At the r2SCAN+rVV10 level, Ca2N/1L-HfS2 (remark: the sheet didn't stay whole) shows a unrelaxed work of separation of 2.18 J/m², a spacing of 2.24 Å, a work function of the contact of 3.59 eV and a change of vacuum level on adding the sheet of 1.36 eV. According to r2SCAN+rVV10, Td-WTe2/1L-ZrSe2 has a unrelaxed work of separation of 0.262 J/m², a spacing of 3.39 Å, a work function of the contact of 4.51 eV and a change of vacuum level on adding the sheet of 0.666 eV.